Crystal & Space group & System & experiment & Theory & Remark & Result \\
\hline
Be1 Na1 Sb1 & #129 & constrained to the NaBeAs lattice & - & PBE0 & - & calculated band gap 1.6 eV \\
Ag1 Ca2 Cu1 La2 Pd2 & #8 & at 1.5 GPa & - & r2SCAN & - & average volume per atom 25 A^3/atom \\
C3 Se8 & #2 & at 1.5 GPa & - & r2SCAN+D3(BJ) & - & unit-cell edge length a 4.302 angstrom; lattice constant b 9.576 angstrom; lattice constant c 12.08 angstrom; density 4.611 g/cm^3; mean NN distance 1.903 angstrom; shortest bond length from C to its first coordination sphere 1.353 angstrom \\
HfZrVTe6 & R3 & - & - & r2SCAN+D3(BJ) & - & magnetic moment 0.2 μ_B/atom \\
N1 W1 & #186 & +0.8% isotropic strain within the (0001) plane & - & LDA & - & D(E) averaged from about 0.4 eV below to about 0.4 eV above E_F 0.375 states/eV per atom \\
L10 FeNi & P4/mmm & - & Fe0.5Ni0.5 (alloy, Fm-3m): ordered moment = 2.6 μB (for Fe, neutron diffraction and magnetometry) & N12-SX & - & D(E) averaged from about 0.2 eV below to about 0.2 eV above E_F 0.353 states/eV per atom; spin polarisation near the Fermi level -44.88 %; max. atomic spin moment m_s 2.810 Bohr magnetons \\
Cd1 Se3 Te2 Zn4 & #8 & - & - & Stillinger-Weber (force field) & - & average volume per atom 26 A^3/atom \\
Al2 Ba2 O5 & #123 & - & - & vdW-DF2 & - & calculated lowest direct bandgap 1.423 eV \\
Hf2 Te1 & #63 & constrained to the Ti₂Te lattice & - & r2SCAN & - & D(E) averaged from about 0.2 eV below to about 0.2 eV above E_F 0.509 states/eV per atom \\
In3 N7 Sc4 & #139 & at 6 GPa & - & PBEsol & - & hole effective mass (harmonic mean over directions) 0.478 m_e; median photon energy hν for optical transitions 4.945 eV \\
Ge3 O8 Pb1 & #12 & under uniaxial strain of +0.8% in the [010] direction & - & PET-OMat-S+D3(BJ) (machine-learned potential) & - & E(ε) − E(0) 0.595 meV per atom; axial stress under uniaxial loading (tensile positive) 2.279 GPa \\
Mn3NP & Cmcm & spins alternating (100) planes & - & r2SCAN+rVV10 & - & average volume per atom 12 A^3/atom \\
Tl2PbBr4 & C2/m & - & - & r2SCAN & - & hole effective mass (harmonic mean over directions) 0.474 m_e \\
Al8 As4 Ga1 In1 Sb6 & #6 & - & - & r2SCAN & - & formation enthalpy -0.3 eV per atom \\
Au1 Br6 Ta1 & #148 & - & - & HSE06 & - & calculated band gap 1.7 eV \\
Al3 Ti2 W1 & #38 & under uniaxial strain of +2.4% in the [001] direction & - & r2SCAN & - & D(E) averaged from about 0.2 eV below to about 0.2 eV above E_F 0.631 states/eV per atom; E(ε) − E(0) 3.459 meV per atom; axial stress under uniaxial loading (tensile positive) 3.020 GPa \\
C2 Hg1 N2 Se2 & #12 & at 0.5 GPa & - & LDA & - & hole effective mass (harmonic mean over directions) 0.647 m_e \\
Hg2 Mg1 Te5 Zn2 & #20 & - & - & PET-OMat-S (machine-learned potential) & - & average volume per atom 33 A^3/atom \\
Co1 O6 W1 Y2 & #148 & nonmagnetic calculation & - & PBEsol & - & average volume per atom 11 A^3/atom \\
F2 Hf1 O6 P2 & #164 & - & - & SevenNet-l3i5+D3(BJ) (machine-learned potential) & - & K_0 37 GPa \\
Cl2 Hg1 & #164 & - & - & r2SCAN+D4 & doubtful: it includes the strain energy of another functional's geometry & relative energy vs. the Pnma polymorph 26.79 meV per atom \\
Se2S & P21 & -2.4% biaxial strain in the (001) plane & - & MN15-L & doubtful & electron effective mass 1.17 m_e \\
CsVBr6 & F-43m & - & - & HSE06 & - & calculated lowest direct bandgap 1.384 eV \\
SiTe2 & P63/mmc & - & - & r2SCAN+rVV10 & doubtful & D(E) averaged from about 0.2 eV below to about 0.2 eV above E_F 0.559 states/eV per atom \\